First-principles data

compound	space group	method	elastic constant C33 [GPa]	elastic constant C44 [GPa]	Drude plasma energy (mean over directions) [eV]	Drude plasma energy (in the basal plane) [eV]	Drude plasma energy (along c) [eV]	resistivity times mean free path, ρλ (mean over directions) [10⁻¹⁶ Ω m²]
In1 Ru3 Zr2	P4/mmm, #123	PBEsol	320.7	73.07	4.636	4.617	4.674	14.04